First-principles data

## Mg2CdZnS4 (space group Cm, No. 8)
r²SCAN results
mean electronic dielectric constant ε∞: 4.520
n_avg (long-wavelength limit, mean over directions): 2.126

## zincblende beryllium monosulfide
GGA-PBEsol results
mean electronic dielectric constant ε∞: 5.384
n_avg (long-wavelength limit, mean over directions): 2.320
birefringence (ne − no): 0.000

## Na2HgBr3Cl (space group Amm2, No. 38)
r²SCAN results
mean electronic dielectric constant ε∞: 3.196
n_avg (long-wavelength limit, mean over directions): 1.788

## Y4Te3Se4 (space group C2/m)
r²SCAN+D3(BJ)-ATM results
mean electronic dielectric constant ε∞: 7.594
n_avg (long-wavelength limit, mean over directions): 2.756

## BaRaPd2O6 (space group P3m1)
LDA results
mean electronic dielectric constant ε∞: 5.646
n_avg (long-wavelength limit, mean over directions): 2.376
birefringence (ne − no): 0.646

## HfSn3O8 (space group P2, No. 3)
GGA-PBEsol results
mean electronic dielectric constant ε∞: 4.716
n_avg (long-wavelength limit, mean over directions): 2.172

## KInCl4 (space group I41/a, No. 88)
GGA-PBEsol results
mean electronic dielectric constant ε∞: 2.808
n_avg (long-wavelength limit, mean over directions): 1.676
birefringence (ne − no): -0.004

## Cs4NaLi3Se4 (space group I-42m, No. 121)
GGA-PBEsol results
mean electronic dielectric constant ε∞: 4.483
n_avg (long-wavelength limit, mean over directions): 2.117
birefringence (ne − no): -0.053